Computed values

With RPBE, we obtain for the (101) surface of LiNiBi (Pnma) a H adsorption energy (RPBE) of -0.25 eV.